{"compound": "CH2CH + O → CH2C + OH reaction with all species adsorbed on Rh(100)", "method": "harmonic transition-state theory on rev-vdW-DF2", "remark": "this method missed its lab check on barriers", "lg(kf/s⁻¹) at 200 °C, site-normalised, unit coverages": 3.4, "lg(kf/s⁻¹) at 300 °C, site-normalised, unit coverages": 5.0, "lg(kf/s⁻¹) at 400 °C, site-normalised, unit coverages": 6.2, "300 °C reverse rate constant per site at unit coverages, log10(k/s⁻¹)": 2.0}
{"compound": "reaction Ir(cod)(Cp)* + O* → Ir(cyclo[CCH2CH2CHCHCH2CH2CH])(Cp)* + OH* on Ir(111) precovered with 7.4 O per nm²", "system": "1.61 nm² cell, cod: 1,5-cyclooctadiene", "method": "harmonic transition-state theory on optB88-vdW//rev-vdW-DF2", "remark": "the same calculation in rev-vdW-DF2 missed its lab check on clean surfaces' barriers; the barrier may be too high, as the path starts above the reactants' lowest state; may be too fast, as any rise to the separated fragments isn't counted", "lg(kf/s⁻¹) at 200 °C, site-normalised, unit coverages": -0.3, "lg(kf/s⁻¹) at 300 °C, site-normalised, unit coverages": 2.2, "lg(kf/s⁻¹) at 400 °C, site-normalised, unit coverages": 4.0}